Formula & Case & Theory & Remark & Ideal tensile strength change with respect to the single crystal strained the same way in a minimal cell [%] \\
\hline
clean Σ9 (114)[1-10] symmetric tilt boundary of fcc Cu & pulled along its normal at 0 K with the lateral lattice held, 54-site bicrystal 2.5 Å across at its narrowest with boundaries 12 Å apart & RPBE & not checked against measurements; a lower structure of the boundary may exist; the cell's two boundaries interact; the boundary gave way in part first, so it may depend much on the loading steps & -23.8 \\
the Σ11 (113)[1-10] symmetric tilt grain boundary in fluorite NiSi2 & pulled along its normal at 0 K with the lateral lattice held, 42-site bicrystal 3.8 Å across at its narrowest with boundaries 12 Å apart & GGA-PBEsol & not checked against measurements; the boundary gave way in part first, so it may depend much on the loading steps & -22.8 \\
(10-11)/[1-210] STGB of close-packed hexagonal Ru & pulled along its normal at 0 K with the lateral lattice held, 28-site bicrystal 2.7 Å across at its narrowest with boundaries 14 Å apart & RPBE & not checked against measurements & -14.4 \\